Crystal & Symmetry & Case & Theory & Remark & Result \\
\hline
FeCo8 & I4/mmm & - & DFT-r2SCAN & - & density of states within about 0.2 eV of the Fermi level 0.686 states/eV per atom; spin polarisation near the Fermi level -64.29 %; largest spin moment on one atom 2.812 μB \\
Zr4MnCu & P4/mmm & - & DFT (LDA) & - & density of states within about 0.2 eV of the Fermi level 1.191 states/eV per atom \\
CuMo8 & I4/mmm & +1% uniaxial strain along [110] & DFT (LDA) & - & density of states within about 0.2 eV of the Fermi level 0.795 states/eV per atom \\
Ru$_3$Hf$_3$GeSi$_2$ & P$\bar{6}$2m, #189 & - & DFT-HSE06 & - & density of states within about 0.2 eV of the Fermi level 0.323 states/eV per atom \\
NbMoSe4 & Pm & - & GFN1-xTB (tight binding) & - & density of states within about 0.2 eV of the Fermi level 0.706 states/eV per atom; shear modulus (Hill average) 24.94 GPa; Young's modulus (Hill average) 65.47 GPa; Poisson's ratio (Hill average) 0.313 \\
TmAgS$_2$ & R$\bar{3}$m, #166 & - & DFT-PBEsol & doubtful & density of states within about 0.2 eV of the Fermi level 2.190 states/eV per atom \\
Ga$_2$NbTa$_2$ & P4/mbm, #127 & - & DFT-r2SCAN & - & density of states within about 0.2 eV of the Fermi level 0.316 states/eV per atom; shear modulus (Hill average) 113.9 GPa; Young's modulus (Hill average) 285.5 GPa; elastic constant C11 329.9 GPa; elastic constant C12 126.3 GPa; elastic constant C13 133.3 GPa \\
NaCl-type InTe & - & -2.4% uniaxial strain parallel to [111] & DFT-r2SCAN & - & density of states within about 0.2 eV of the Fermi level 0.473 states/eV per atom; mean Fermi velocity 9.546 10⁵ m/s; energy relative to the unstrained cell 2.358 meV/atom; uniaxial stress, positive in tension -0.988 GPa \\
rock-salt ScP & Fm-3m & - & MS-B86bl & - & density of states within about 0.2 eV of the Fermi level 0.106 states/eV per atom \\
Cd3Zn2Se3Te2 & R3m & - & mBEEF & - & density of states within about 0.2 eV of the Fermi level 0.230 states/eV per atom \\
YCa$_3$ & P4/nmm, #129 & - & optB88-vdW & - & density of states within about 0.2 eV of the Fermi level 1.414 states/eV per atom \\
Al$_5$Cu$_3$NiRu & P4mm, #99 & - & DFT-HSE06 & - & density of states within about 0.2 eV of the Fermi level 0.156 states/eV per atom \\